With DFT-r2SCAN, we obtain for Li2O4SnYb (space group Imm2) a net magnetic moment of 0.00 μB/atom.